DFT results

SrBi2Ta2O9 [I4/mmm] was studied in r2SCAN+rVV10, where its enthalpy of formation equals -2.64 eV/atom. A (130) slab of GaHf4C2 [Cmcm] was studied in the study of adsorption in HSE06 (starting from r2SCAN's structures), where its O adsorption energy (HSE06) equals -2.813 eV. BeGeAs2 [I-42d] was studied in r2SCAN+rVV10, where its V/N equals 19.6 Å^3/atom. Within RPA on RPBE's orbitals, for r2SCAN's lowest face, Mg2ZnO3 [P-3m1] is found to have a surface energy γ (RPA) of 0.97 J/m².